r2SCAN molecular dynamics predicts that the recoil ejection of Cl from the surface of aminated monoclinic HfO2(001), with 3.8 bridging NH2 and 3.8 bridging OH per nm², then modified (added HCl: 0.9 per nm²) (Cl coordinated to 1 Hf of the surface and sitting 0.25 Å below the top atom, one run after a 6.103 eV kick straight out along the normal, lateral cell area 1.06 nm², 0 K) has a kinetic energy of Cl along the surface normal at t = 8.8 fs of 5.69 eV, a kinetic energy of Cl along the surface normal at t = 19.3 fs of 4.95 eV, a kinetic energy of Cl along the surface normal at t = 28.3 fs of 4.42 eV, a kinetic energy of Cl along the surface normal at t = 38.8 fs of 3.95 eV and a kinetic energy of Cl along the surface normal at t = 50.8 fs of 3.52 eV.

r2SCAN molecular dynamics gives the recoil ejection of Cl from the surface of Cl/Al(111) at a coverage of 1.2 atoms/nm² (0.83 nm² slab at 0 K, outermost Cl with 1 bond to substrate Al, launched at 4.799 eV along the outward normal, single run) (remark: the fragment may still share charge with the slab where its flight was stopped) a kinetic energy of Cl along the surface normal at t = 104.15 fs of 1.15 eV.